Formula; Symmetry; Case; Method; Remark; Result
LiMn(O2)(PO4); P4_2/m; -; HSE; -; "calculated least direct gap 2.55 eV; density 3.36 g/cm³"
RePS; Pmn21; -; r²SCAN; -; volume 15.2 Å³/atom
CsVBr3; P6_3/mmc; -; a test of r2SCAN+U+rVV10's magnetic order (no splitting calculated); -; mean altermagnetic splitting in HSE06 0.000 eV
CsLa2CuSe6; C2/c; -; r²SCAN; -; formation energy -1.51 eV/atom
Rb3NaPd2H4; P2_1/m; -; DD-r2SCANH with spin-orbit coupling; -; excess of the least direct gap over the band gap by DD-r2SCANH 0.00 eV
Li8V9O12(AsO4)7; Pm; -; r2SCAN+U; the magnetic order is undecided; magnetic moment 0.12 μB/atom
Lu2Ni12As7; P-6; -; r²SCAN; -; "density 9.35 g/cm³; cohesive energy 4.55 eV/atom; states at Fermi level 0.52 per eV per atom"
K2MgC4; I-42d; -; r²SCAN; -; electronic permittivity by r2SCAN 2.67
MnReF6; I4/m; -; r2SCAN+U; -; volume 15.8 Å³/atom
Rb2MgCrF6; I4/mmm; -; HSE; -; "narrowing of the HSE06 gap on aligning the spins 0.14 eV; HSE06 gap with parallel spins 4.44 eV"
CaRu2SiAs; I4mm; -; anisotropic Eliashberg theory in PBEsol; -; superconducting temperature by anisotropic Eliashberg theory 0.2 K
sulfuric acid (H2SO4); C2/c; -; diffusion Monte Carlo on cohesion (with LDA's fixed nodes); -; cohesive energy by diffusion Monte Carlo 3.86 eV per atom
Fe3(H2PO4)(PO4)(OH)5·H2O; Cm; -; r2SCAN+rVV10; -; "largest atomic moment 3.93 μB; magnetisation 0.00 T; lead of parallel spins over the best other order -141 meV per magnetic atom"
Ba7O2H7Cl3; R3m; gap: HSE06, wavelength: 589, thickness: 500; r2SCAN+rVV10 with independent particles and HSE06's gap, where absorption reaches 1 per μm; by direct transitions alone, 1.60 eV above the indirect gap; photon energy at which absorption reaches 1 per μm 2.65 eV
Lu11Ag9F42; P4/m; -; HSE; -; volume 13.8 Å³/atom
CaCuSF; P4/nmm; -; r²SCAN; -; magnetic moment 0.00 μB/atom